DFT results

| Compound | System | Theory | Remark | Result |
|---|---|---|---|---|
| an O vacancy with added N near the interface of amorphous HfO2 on amorphous SiO2 | 5.5 Å into the amorphous HfO2 from interface 1 | r²SCAN | one site in one model; the passivant doesn't stay bonded at the defect; the defect moves or rebonds away from this site; includes a wider rearrangement of the stack; an unsure charge correction; the same calculation in HSE06 missed its lab check | transition level above valence band of amorphous HfO2 (+5/+4) 1.01 eV |
| substitutional Hf on an Al site near the amorphous HfO2/amorphous Al2O3 interface | within a-Al2O3, 1.1 Å beyond interface 1, first shell of 5 O | r²SCAN | one site in one model; a metastable level in HSE06; the glass itself may hold the carrier; not converged with the cell's size; the same calculation in HSE06 missed its lab check | transition level above valence band of amorphous HfO2 (0/-1) 3.80 eV |